binary-encounter-Bethe (BEB) theory on G0W0 levels//ωB97X-D3(BJ) gives gaseous GaMe2(vinyl) (name: dimethyl(vinyl)gallium) (remark: not checked against measurements) a total electron-impact ionization cross section at 70 eV of 15.1 Å², a total electron-impact ionization cross section at 100 eV of 14.6 Å², a total electron-impact ionization cross section at 200 eV of 11.7 Å², a total electron-impact ionization cross section at 500 eV of 7.03 Å² and a total electron-impact ionization cross section at 1000 eV of 4.36 Å².
r2SCAN+rVV10 predicts that an O atom (bonded to Ru; one of 2 alike) of intact adsorbed RuO4 on chlorinated rutile TiO2(110), with 2.6 terminal Cl and 2.6 bridging Cl per nm² (coverage 0.87 per nm²) has an O–Ru bond length of 1.67 angstrom and a vertical position with respect to the top non-H surface atom prior to adsorption of 1.6 angstrom.
RPBE gives Mo$_{3}$Si (No. 223) (Cr$_{3}$Si-type crystal, [111] tensile test, cell otherwise free to relax) a tensile Cauchy stress σ at a strain of 1% of 2.73 GPa, a tensile Cauchy stress σ at a strain of 2.5% of 6.59 GPa, a tensile Cauchy stress σ at a strain of 5% of 12.4 GPa, a tensile Cauchy stress σ at a strain of 7.5% of 17.4 GPa, a tensile Cauchy stress σ at a strain of 10% of 21.5 GPa and a tensile Cauchy stress σ at a strain of 12.5% of 24.7 GPa.
RPBE//rev-vdW-DF2 predicts that TaBr5 adsorbed on Si-terminated TaSi2(10-12) precovered with 6.5 CH3 per nm² (1.53 nm² cell) (remark: the same calculation in rev-vdW-DF2 missed its lab check on clean surfaces; the surface itself rearranges) has an E$_{ad}$ (negative = bound) of 0.33 eV.
rev-vdW-DF2//r2SCAN+rVV10 predicts that the ligand transfer F* + Zn(acac)2 → acac* + ZnF(acac), which hands acac to a top La atom (originally bonded to 9 F) on LaF$_{3}$(0001) (1.33 nm² surface cell) (remark: r2SCAN+rVV10 missed its lab check on barriers; a higher saddle may lie on the way; a lower path may exist) has an intrinsic activation energy (relative to the adsorbed reactant) of 0.97 eV, an energy of the transition state relative to the isolated reactants of -0.58 eV, a transition-state energy relative to the adsorbed products of 0.19 eV and an effective barrier including desorption, defined as the largest rise from any state to a later state of 2.28 eV.
RPBE//r2SCAN+rVV10 predicts that the removal of one surface atom as Ti(g) on reconstructed clean C54-TiSi$_{2}$(001) after adsorption of 15.3 S per nm² (1.57 nm² surface cell) (remark: not checked against measurements; a rebuilt layer, which a real surface needn't reach; an upper bound) has an energy required for removal at the least strongly held site found, any ligands being taken from the surface of 6.96 eV.
r2SCAN+rVV10 predicts that a Hf atom (bonded to 3 N and 5 C) of intact adsorbed HfCp(NMe2)3 on uncovered (111) face of palladium (areal coverage of 0.95 per square nanometer) has a distance from Hf to its nearest bonded N neighbour of 2.15 angstrom, a longest Hf–N bond of 2.17 angstrom, a distance from Hf to its nearest bonded C neighbour of 2.58 angstrom, a longest Hf–C bond of 2.63 angstrom and a vertical position with respect to the top non-H surface atom prior to adsorption of 2.8 angstrom.
r2SCAN + one-dimensional multiphonon theory with HSE06 coupling gives Ag on Ti's site in tetragonal SrTiO3 (I4/mcm) (net spin 2 μB at charge -1 and 1 μB at charge -2) (remark: the carrier changes its orbital on the way; depends on the cell's size; may include a distortion of the host itself; other routes probably dominate; depends on where the coupling is taken; such values missed their lab check badly, and real capture can be far faster) a hole-capture cross section of the -2 charge state at room temperature, direct multiphonon process of 1.7e-16 cm².
r2SCAN+rVV10 gives polar orthorhombic (Pca21) HfO2 with Y on 6.25% of the cation sites and compensating vacancies on 1.56% of the O sites ((111) film at -2% biaxial strain, one quasi-random Hf30Y2O63 cell, uniform polarization reversal with the polar and spacer layers swapping roles) a mean anion–cation relative displacement of 0.564 angstrom and an effective anion charge averaged over the switching path of -1.96 e.
harmonic transition-state theory on RPBE//rev-vdW-DF2 gives the reaction CH3CH2OH* → CH2CH2OH* + H* on Ir(111) precovered with 2.9 CH2CHCH2 per nm² (1.03 nm² cell) (remark: any barrier to entering the layer is left out) a base-10 logarithm of the reaction probability per incident gas molecule at 300 °C, if not blocked by the layer of -21.9.
HSE06 ΔSCF on r2SCAN+rVV10 geometries gives a Cl atom (bonded to 2 Al) of intact adsorbed [AlMe2Cl]2 on α-cristobalite SiO2(101) with 4.9 single silanols per nm² (coverage 0.61 per nm²) (remark: not checked against measurements; partly dissociated, with a bond stretched by over 18%) a core-level Cl 2p3/2 binding-energy shift (relative to Cl bonded to 2 Al in gaseous [AlMe2Cl]2) of -0.81 eV.
HSE06//r2SCAN+rVV10 gives the reaction H2O(g) → O(surface) + H2(g) on 2.4 O per nm² adsorbed on fully H-capped Ge(111) (one H on every topmost Ge) (1.25 nm² surface cell) (remark: r2SCAN+rVV10 missed its lab check on metals) a ΔE$_{r}$ averaged over coverage from 0 to this value of 0.12 eV.
r2SCAN+rVV10 gives a C atom (bonded to O and 2 C) of intact adsorbed hexafluoroacetylacetone (enol) on fluorinated monoclinic HfO2(001), with 7.6 bridging F per nm² (coverage 0.95 per nm²) (remark: one of several forms of this termination; the surface is metastable, as it has a lower form; at best metastable, as a reacted form is lower) a C–O bond length of 1.32 angstrom, a minimum bond distance r$_{min}$(C–C) of 1.34 angstrom, a maximum C–C bond length of 1.52 angstrom and a vertical position with respect to the top non-H surface atom prior to adsorption of 1.7 angstrom.
ωB97X-D3(BJ) gives gaseous WCl5(NHtBu)⁻ (doublet, anion of: (tert-butylamido)pentachlorotungsten) a Hirshfeld atomic charge of W of 0.48 e, a lowest Cl Hirshfeld atomic charge of -0.35 e, a max. Hirshfeld charge on one Cl atom of -0.22 e, a net Hirshfeld charge of the tert-butylamide ligand of -0.18 e, a Hirshfeld spin density on W of 0.81 and a least positive Hirshfeld spin population of any chlorine atom of 0.00.
PBEsol on r2SCAN geometries predicts that the point defect $\mathrm{Nb_{Rh}}$ in RhAl (No. 221) (rich limits from the elemental reference phases or the onset of spontaneous vacancy formation, neglecting secondary compound phases) (remark: not checked against measurements) has a Nb impurity formation energy in the Rh-rich limit, referenced to bulk Nb of 2.92 eV and a Nb impurity formation energy in the Al-rich limit, referenced to bulk Nb of 0.98 eV.
r2SCAN+rVV10 gives an individual Au adatom at the Al(111) B-step with triangular microfacets an adatom energy at the step bottom relative to the terrace of -0.885 eV.
hybrid DFT (HSE06) predicts that Pca2₁ Hf$_{0.25}$Zr$_{0.75}$O$_{2}$ with 6.25% Sr on cation sites, compensated by vacancies on 3.12% of O sites (zero stress, one Zr$_{23}$Hf$_{7}$Sr$_{2}$O$_{62}$ special quasirandom structure (SQS)) (remark: not checked against measurements) has a ⟨ε$_{∞}$⟩ of 4.50.
DFT (r2SCAN) predicts that tungsten substituted for nickel at the (011) twin boundary in MnP-structured NiSi (3.01 solutes per nm² of boundary) has a closest W-Si approach of 2.36 angstrom, a closest W-Ni approach of 2.63 angstrom, a Bader charge of the W solute of 0.19 e and a solute-induced expansion normal to the boundary (relative to the clean boundary) of 0.14 angstrom.
PBEsol on r2SCAN geometries gives vacancy-mediated migration of Hf in TaN (No. 187) (at a Ta lattice site with a paired Ta vacancy, rich limits bounded by the pure elements or by spontaneously forming vacancies, no competing compounds included) (remark: the same calculation in r2SCAN missed its lab check; diffusion in real samples may be far faster) an activation energy for diffusion including vacancy formation in the tantalum-rich limit of 7.23 eV and an activation energy for diffusion including vacancy formation in the nitrogen-rich limit of 4.56 eV.
r2SCAN+rVV10 gives 1L-Ga$_{2}$O$_{3}$ (α-In$_{2}$Se$_{3}$ type) (concerted switching at fixed lattice vectors, initial configuration with the CN = 4 metal below and the CN = 6 metal above, s the path length through all atomic coordinates) (remark: not checked against measurements) an energy relative to the initial state at s = 0.26 Å of 10.8 meV per 5-atom cell, an energy relative to the initial state at s = 0.52 Å of 34.9 meV per 5-atom cell, an energy relative to the initial state at s = 0.79 Å of 60.9 meV per 5-atom cell, an energy relative to the initial state at s = 1.06 Å of 79.7 meV per 5-atom cell, an energy relative to the initial state at s = 1.32 Å of 83.7 meV per 5-atom cell and an energy relative to the initial state at s = 1.62 Å of 81.6 meV per 5-atom cell.
r2SCAN+rVV10 gives the reaction Hf(OCH3)3* + F* + Si(CH3)3(OCH3)(g) → Hf(OCH3)4* + SiF(CH3)3(g) at a top Hf atom (originally bonded to 6 F) on HfF$_{4}$($\bar{1}$11) (1.78 nm² surface cell) (remark: not checked against measurements; a state may be metastable) a ΔE$_{rxn}$ for the ligand-uptake step of -0.09 eV.
rev-vdW-DF2 gives Rh(PF$_{3}$)$_{2}$ on Rh(100) (remark: a ligand is bound by another atom than usual) a sum of net atomic Bader charges over the adsorbate of -0.01 e, a work function change upon adsorption at one adsorbate per 1.16 nm² of 0.32 eV and an ω$_{max}$ of the adsorbate (harmonic) of 795 1/cm.
optB86b-vdW gives a pair of identically oriented GaS monolayers stacked as AbbA BccB (compressed along the stacking direction at 1 GPa, stacking written bottom first, anions in caps) (remark: not checked against measurements) an E$_{VBM}$ − E$_{vac}$ (top side) of -6.049 eV and an E$_{CBM}$ − E$_{vac}$ (top side) of -4.037 eV.
DFT (r2SCAN) predicts that an O atom (bonded to 3 In, 1 Ga and 1 Zn; to 3 In and 1 Ga without the defect; 2.65 Å from the defect) at an O vacancy holding two H (charge 0; as two H on metals; the missing O was bonded to 3 In and 1 Zn; nearest metals In at 2.2 Å, Zn at 2.2 Å, In at 2.3 Å, In at 2.5 Å and Ga at 3.2 Å) in amorphous In-Ga-Zn-O (In:Ga:Zn = 4:1:1) (remark: such values missed their lab check; a learned potential made the glass) has a ¹⁷O quadrupolar coupling constant C_Q of -1.98 MHz and a η (EFG) of 0.56.